First-principles data

With r²SCAN, we obtain for an O atom (bonded to 1 Ga and 2 Zn; 1.56 Å from the defect) at interstitial H (charge -1; as a hydroxyl; nearest metals Zn at 2.3 Å, Zn at 2.4 Å, Ga at 2.6 Å, Zn at 2.6 Å and In at 3.0 Å) in amorphous In-Ga-Zn-O (In:Ga:Zn = 1:3:6) (remark: not checked against measurements; a learned potential made the glass; metals trap two of the electrons, and in HSE06 such forms are almost never as stable as charge +1; includes a lasting rearrangement of the glass; without the cell's charged background, about 0.2 eV higher per unit of positive charge; with the core hole its sign may differ) an initial-state O 1s binding-energy shift (relative to its element's mean in the defect-free film) of -0.56 eV and an initial-state O 1s binding-energy shift (relative to the same atom without the defect) of -0.60 eV. With PBEsol, we obtain for the band of the antisymmetric N-C stretch of CH3 bonded to N (mixed with the rock of CH3 bonded to N; the 2nd highest in wavenumber of 3 such; one mode per cell) at the reacting site after the step HfCp(NMe2)3 → Hf(C5H5)(NMe2)2* + NMe2* on bare Si(100), with buckled dimers (p(2×2)) (1.2 nm² cell) (remark: the product may have lower forms) a harmonic wavenumber of 1153 cm-1. Calculations on C on O's site with added H near the interface of amorphous Al2O3 on amorphous InGaZn4O7 (1.9 Å into the amorphous InGaZn4O7 from interface 1) with r²SCAN (remark: one site in one model; one charge is only metastable; the glass itself may hold the carrier; the passivant doesn't stay bonded at the defect; includes a wider rearrangement of the stack; an unsure charge correction; the same calculation in HSE06 missed its lab check) yield a transition level above valence band of amorphous InGaZn4O7 (+7/+5) of 1.68 eV and a transition level above valence band of amorphous InGaZn4O7 (+7/0) of 1.35 eV. With ωB97M-V/C-PCM//B3LYP-D4, we obtain for H3O⁺-assisted hydrolysis of Sc(OH)F(H2O)–OSc(OH)2(H2O) (a cluster mimicking Sc2O3) at the Sc–O bond in water (3 extra explicit H2O, [etchant] = 1 M, hydrolysis pathway) (remark: this method missed its lab check; the metal has fewer neighbors than in many solids, so may react far more easily than its film; the metal may hold too few waters; ωB97M-V's barriers on metals are below measured ones; forms with a further bridge, which can be much lower, were left out) a Gibbs energy barrier at 25 °C (largest rise from the reactants or any minimum reached first) of 47.3 kJ/mol and a log10 of the Eyring rate per bond in s⁻¹ (25 °C, 1 mol/L of etchant) of 4.5. With HSE06 ΔSCF on r2SCAN+rVV10 geometries, we obtain for an O atom (bonded to C, and to Hf of the surface) of intact adsorbed CO2 on surface-fluorinated monoclinic HfO2(001) bearing 7.6 bridging fluorine atoms per square nanometer (θ = 0.95 nm⁻²) (remark: its lab check passed, but had no case like this; one of several forms of this termination; the surface is metastable, as it has a lower form) a core-level O 1s binding energy (from the vacuum level of the adsorbate-free surface, calibrated to one measured line) of 541.13 eV and a core-level O 1s binding-energy shift (relative to the substrate's own line) of 4.65 eV. Calculations on an In atom (neighbours O at 2.09, 2.12, 2.14 and 2.22 Å; H at 1.79 Å; nearest metal Zn at 3.03 Å; 1.79 Å from the defect) at an O vacancy with one H 2.5 Å away (charge -1; as H on metal; the missing O was bonded to 2 In, 1 Ga and 1 Zn; the metals nearest to the vacant site are In at 1.8 Å, In at 1.9 Å, Ga at 2.3 Å, Zn at 2.5 Å and Zn at 3.7 Å) in amorphous In-Ga-Zn oxide (In:Ga:Zn = 1:3:2) with r²SCAN (remark: such values missed their lab check, which had only other elements; a learned potential made the glass; metals trap two of the electrons, and in HSE06 such forms are almost never as stable as charge +1) yield a quadrupole coupling C_Q of ¹¹⁵In of -104 MHz and a field-gradient asymmetry η of 0.64. With r2SCAN with semicore states, we obtain for an O atom (bonded to 4 Zn at 1.90 to 1.98 Å) in amorphous Ga-Zn mixed oxide with a molar Ga-to-Zn ratio of 1:2 (quenched sample no. 7, free of defects) (remark: such values missed their lab check; a learned potential made the glass) a quadrupole coupling C_Q of ¹⁷O of 1.87 MHz. Calculations on an F atom (in a molecule with no bond to the surface; bonded to Cl; accepting an H bond from O; one of 2 alike) of intact adsorbed ClF3 on α-cristobalite SiO2(101) with OSiMe3 and OH coverages of 2.4 and 2.4 nm⁻² (θ = 0.61 nm⁻²) with HSE06 ΔSCF on r2SCAN+rVV10 geometries (remark: not checked against measurements; one of several forms of this termination; at best metastable, as a reacted form is lower) yield a core-level F 1s binding-energy shift (relative to F bonded to Cl in gaseous ClF3, F-Cl 1.71 Å) of -2.11 eV. Calculations on near-interface N vacancy in Si2N2O/Si(001) (a-Si2N2O side, 4.3 Å from interface 1, site with 3 Si nearest neighbors) with HSE06 (remark: one site in one model; this method missed its lab check) yield an isotropic Si-29 hyperfine coupling of the atom with the most spin (charge state 0) of -694.0 MHz. With rev-vdW-DF2, we obtain for BH3 on Ir(111) in the presence of preadsorbed acac (3.1 ligands/nm²) (1.61 nm² cell, acac: acetylacetonate) (remark: an adsorbed state may be short-lived; the layer has a lower arrangement that the search missed; the search may have missed a lower arrangement of the layer) a shortest bond from adsorbate B to surface Ir of 2.12 Å, a shortest bond from adsorbate H to surface Ir of 1.80 Å and a longest B-H bond length within the adsorbate of 1.34 Å. With r2SCAN+rVV10 with HSE06 band edges + a hydrogenic model with r2SCAN's band mass, we obtain for Te_Sb in ordered AlSb0.5As0.5 (P-4m2) (ordered phase of the alloy, optimal growth conditions for incorporation, chemical potentials of -0.88 eV (Te) and -0.48 eV (Sb) relative to their elemental references) (remark: not checked against measurements) a formation energy with Fermi level at valence band top (charge 0) of 0.62 eV. With r2SCAN with HSE06 band edges, we obtain for Co_In in GaInZnO4 (R3m) (remark: such peaks were too low in GaN; this method missed its lab check on levels) an emission peak if radiative (electron capture at charge +1) of 1.29 eV.